1. baddeleyite-type hafnium(IV) oxide, rhodium incorporated on the hafnium sublattice, most stable configuration of each charge state: HSE06 hybrid DFT (remark: the supercell may bias an open shell's anisotropy; not checked against measurements) change in formation energy at a hydrostatic volume change of -1.5% (charge 0) -44 meV, change in formation energy at a hydrostatic volume change of +1.5% (charge 0) 41 meV, change in formation energy at -2% biaxial strain in the (001) plane (charge 0) -281 meV, change in formation energy at +2% biaxial strain in the (001) plane (charge 0) 182 meV, change in formation energy at -1% strain under uniaxial stress along [100] (charge 0) -6 meV, change in formation energy at +1% strain under uniaxial stress along [100] (charge 0) 9 meV